crystal & space group & system & theory & remark & valence band maximum below the vacuum level [eV] \\
\hline
rhombohedral YLuO3 & R3c, No. 161 & (11-20) slab, 5.7-Å-thick slab & r2SCAN & - & 5.72 \\
ZrS3 & P21/m & sheet, 1 layer & r2SCAN+D3(BJ) & - & 6.28 \\
SnBr2 & P-3m1 & sheet, 1 layer & rev-vdW-DF2 & - & 6.71 \\
PbCd4Te5 & Imm2 & (100) surface, 9.2 Å film & PBEsol & - & 5.01 \\
Bi2Sb2STe5 & - & neutral V_{Te} defect (site 3 of 5) in a sheet, 20 atoms per supercell & r2SCAN & doubtful & 4.97 \\
orthorhombic Ca2ZrO4 & Pbam, No. 55 & (100) slab, 11.4-Å-thick slab & r2SCAN+D3(BJ)-ATM & - & 5.93 \\
zirconium monotelluride (ZrTe) & - & 2D sheet & HSE12s & doubtful & 3.84 \\
tetragonal Ti2RuNiSb2 & I-42d, No. 122 & (110) slab, 8.5-Å-thick slab & TASK & - & 3.91 \\
tetragonal SrGaAlSe4 & P4/nbm, No. 125 & (101) slab, 12.0-Å-thick slab & r2SCAN & - & 6.00 \\
WSTe & - & neutral V_{S} defect in a sheet, 36 atoms per supercell & PBEsol & - & 4.97 \\
orthorhombic RbAuCdS2 & Pcca, No. 54 & (001) slab, 13.9-Å-thick slab & vdW-DF3-opt1 & - & 3.76 \\
rhombohedral KLi2AsBr6 & R-3, No. 148 & (11-20) slab, 6.7-Å-thick slab & r2SCAN & - & 7.10 \\